| compound | system | method | remark | thermochemical threshold energy at 0 K [eV] |
|---|---|---|---|---|
| gas-phase ion-pair formation e⁻ + HfCpCl2 → HfCpCl⁺ + Cl⁻ + e⁻ | - | r2SCAN-D4//ωB97X-D3(BJ) | not checked against measurements | 8.24 |
| the gas-phase dissociative electron attachment e⁻ + FeCp(CO) → FeCp⁻ + CO | - | ωB97M-V//ωB97X-D3(BJ) | not checked against measurements | 0.82 |
| OH⁻ formation from MoOCl(OH) by gas-phase DEA with loss of neutral MoOCl | - | ωB97M-V//ωB97X-D3(BJ) | not checked against measurements | 2.86 |
| the gas-phase dissociative ionization e⁻ + FeCl2(CO)4 → FeCl(CO)4 + Cl⁺ + 2 e⁻ | - | r2SCAN-D4//ωB97X-D3(BJ) | not checked against measurements; the double hybrid and the other functionals disagree | 15.36 |
| gas-phase Mn(CO)2⁺ production via e⁻ + Mn(CO)3 → Mn(CO)2⁺ + CO + 2e⁻ | - | r2SCAN-D4//ωB97X-D3(BJ) | not checked against measurements | 8.33 |
| process MoI5(g) + e⁻ → MoI4(g) + I⁺(g) + 2e⁻ | - | ωB97M-V//ωB97X-D3(BJ) | not checked against measurements; includes a large, rough spin-orbit shift | 10.69 |
| dissociative electron attachment to gas-phase InF3(THF) yielding InF3⁻ and tetrahydrofuran | thf: tetrahydrofuran | PBE0-D3(BJ)//ωB97X-D3(BJ) | not checked against measurements | -1.22 |
| process TaCl4(g) + e⁻ → TaCl3(g) + Cl⁺(g) + 2e⁻ | - | B2GP-PLYP-D3(BJ)//ωB97X-D3(BJ) | not checked against measurements; a ground state's spin is unsure | 17.28 |
| ionizing electron–MoF2(NH2) collision producing MoF2 + NH2⁺ + 2e in the gas phase | - | ωB97M-V//ωB97X-D3(BJ) | not checked against measurements | 14.86 |
| dissociative electron attachment to gas-phase NbCl4(NCO) yielding Cl⁻ and NbCl3(NCO) | - | PBE0-D3(BJ)//ωB97X-D3(BJ) | not checked against measurements | -0.52 |
| gas-phase electron-impact dissociative ionization e + AsOI → AsI⁺ + O + 2e | - | ωB97M-V//ωB97X-D3(BJ) | not checked against measurements | 13.33 |
| gas-phase dissociative electron attachment e⁻ + MnMe(CO) → Mn(CO)⁻ + CH3 | - | B2GP-PLYP-D3(BJ)//ωB97X-D3(BJ) | not checked against measurements; spin-contaminated; a structure keeps a stray imaginary mode | 1.69 |
| gas-phase electron-impact dissociative ionization e + CHFCl2 → CFCl2⁺ + H + 2e | - | r2SCAN-D4//ωB97X-D3(BJ) | - | 12.09 |
| the gas-phase dissociative electron attachment e⁻ + MoCpMe → MoCp + CH3⁻ | - | CCSD(T)//ωB97X-D3(BJ) | not checked against measurements; some of this molecule's thresholds have a large triples correction | 3.10 |
| gas-phase electron-impact dissociative ionization e + PO2(OH) → PO(OH)⁺ + O + 2e | - | r2SCAN-D4//ωB97X-D3(BJ) | not checked against measurements | 15.77 |
| dissociative electron attachment to gas-phase CoOI yielding O⁻ and CoI | - | ωB97M-V//ωB97X-D3(BJ) | not checked against measurements; unsure, as CCSD(T) disagrees | 2.30 |
| NbCl2⁻ + Cl dissociation channel of electron attachment to an isolated NbCl3 molecule | - | CCSD(T)//ωB97X-D3(BJ) | not checked against measurements; a ground state's spin is unsure | 2.88 |
| dissociative electron attachment to gas-phase GeHBr yielding H⁻ and GeBr | - | PBE0-D3(BJ)//ωB97X-D3(BJ) | not checked against measurements | 2.07 |
| gas-phase dissociative ionization e⁻ + MoO(OMe)2 → Mo(OMe)2 + O⁺ + 2 e⁻ | - | CCSD(T)//ωB97X-D3(BJ) | not checked against measurements; a large triples correction; a ground state's spin is unsure | 20.45 |
| gas-phase ion-pair formation e⁻ + AlMe2(PH3) → AlMe2⁻ + PH3⁺ + e⁻ | - | r2SCAN-D4//ωB97X-D3(BJ) | not checked against measurements | 9.47 |
| gas-phase dissociative electron attachment e⁻ + BCl2(NHtBu) → BCl2 + NHtBu⁻ | - | r2SCAN-D4//ωB97X-D3(BJ) | not checked against measurements | 4.54 |
| gas-phase dissociative ionization e⁻ + AlMe2(SiMe3) → AlMe(SiMe3) + CH3⁺ + 2 e⁻ | - | ωB97M-V//ωB97X-D3(BJ) | not checked against measurements | 13.24 |
| gas-phase dissociative ionization e⁻ + SrMe2 → SrMe⁺ + CH3 + 2 e⁻ | - | B2GP-PLYP-D3(BJ)//ωB97X-D3(BJ) | not checked against measurements | 7.03 |
| SnH3⁻ formation through loss of neutral NCO in DEA to gaseous SnH3(NCO) | - | B2GP-PLYP-D3(BJ)//ωB97X-D3(BJ) | not checked against measurements | 2.20 |